DFT-HSE06 predicts that orthorhombic V3Si2O8 in Cmce, orthorhombic has a net magnetic moment of 0.0 μB/atom.
r²SCAN+U gives orthorhombic Li2FeAlO4 in C2221, orthorhombic a net magnetic moment of 0.0 μB/atom.
DFT-r2SCAN predicts that tetragonal MoFe42Si13As2 in I4mm, tetragonal (remark: the magnetic order is undecided) has a net magnetic moment of 1.7 μB/atom.
r²SCAN+rVV10 gives KY2Zr3N6 in P-3m1 a net magnetic moment of 0.0 μB/atom.